Simulation summary

According to rev-vdW-DF2, a single niobium atom in place of Ni in the top plane of the ferromagnetic Ni (111) surface has a Δz of Nb from the topmost clean-surface atoms (positive outward) of 0.15 Å, a distance of Nb from the ideal lattice position of 0.15 Å, a r(Nb–nearest Ni) of 2.50 Å, a Bader effective charge of Nb of 1.08 e, a Δm of the slab of -4.3 μB and a maximum host-atom displacement of 0.05 Å.
According to DFT (PBEsol), Si diffusion along the coincidence interface of Cu(111) with N-terminated WC-type TaN(0001) (matched at 4:3 surface cells, rotated by 30°, TaN strained by -0.6% and -0.6%) (remark: the same calculation in r2SCAN missed its lab check; an idealized interface) has an E_seg relative to the most stable bulk Cu site (negative = bound) of -0.52 eV.
At the ωB97M-V//ωB97X-D3(BJ) level, the gas-phase dissociative ionization e⁻ + Co(CO)(NO)(thf) → Co(CO)(NO)⁺ + THF + 2 e⁻ (thf: tetrahydrofuran) (remark: not checked against measurements; spin-contaminated) shows an Eth (thermochemical, 0 K) of 8.22 eV.
According to PBEsol + non-self-consistent spin-orbit coupling on rescaled r²SCAN geometries, a free-standing 0.78 nm thick (111) film of OsAl [Pm3̄m] (conduction along [101̄] at 300 K, 9 layers of atoms, each face ending in aluminum) (remark: not checked against measurements) has a width-normalized ballistic conductance at ΔEF = -0.2 eV of 7.09 G₀/nm, a width-normalized ballistic conductance at ΔEF = -0.1 eV of 7.09 G₀/nm, a width-normalized ballistic conductance at ΔEF = +0.1 eV of 7.00 G₀/nm and a width-normalized ballistic conductance at ΔEF = +0.2 eV of 5.63 G₀/nm.
According to r2SCAN meta-GGA, Ni at the coherent twin boundary of a Σ3 (111)[11̄0] symmetric tilt bicrystal of fcc Cu (sitting substitutionally on Cu positions, solute excess counted as 3.01 solute atoms per nm²) (remark: the solute's site lies off the boundary plane) has a d_min(Ni-Cu) of 2.51 Å, a QTAIM (Bader) atomic charge of the Ni solute of -0.08 e and a normal expansion relative to the clean grain boundary of -0.02 Å.
According to r2SCAN meta-GGA, an O atom (bonded to 2 In and 2 Ga; 2.65 Å from the defect) at an O vacancy holding one H (charge +1; as H on metal; the missing O was bonded to 2 In and 2 Ga; nearest metals Ga at 1.9 Å, Ga at 2.4 Å, In at 2.4 Å, In at 2.8 Å and In at 3.4 Å) in amorphous In-Ga-Zn oxide (In:Ga:Zn = 2:3:1) (remark: such values missed their lab check; a learned potential made the glass) has a ¹⁷O quadrupole coupling constant (C_Q) of -3.08 MHz and a η (EFG) of 0.63.
According to RPBE//r²SCAN+rVV10, the reaction Fe* + 2 HCl(g) + pyridine(g) → FeCl2(py)(g) + H2(g) (py = pyridine) at the added Fe atom (originally bonded to 4 Fe) on Fe(110) surface with an adatom (surface area of 1.44 nm² per cell) (remark: not checked against measurements) has an energy of the overall reaction per atom removed of -1.21 eV.
According to r²SCAN+rVV10, the reaction Si-Si + HCl → Si-Cl + H-Si of one molecule with one Si-Si bond in amorphous Si:H at 10 at.% H concentration (cell composition H₁₂Si₁₀₈) (at one 2.29 Å bond picked for a low transition state, with the attacked Si bonded to 4 Si, and the leaving Si to 4 Si at angles of 62°, 111° and 138° to the bond, with the molecule beside it, before it reacts) (remark: a learned potential made the glass) has a net atomic charge on the attacked Si (Bader) of 0.00 e, a partial charge (Bader) on the leaving Si of -0.28 e, a Bader charge on the Cl atom of the molecule of -0.42 e and a q_Bader(transferred H) of 0.28 e.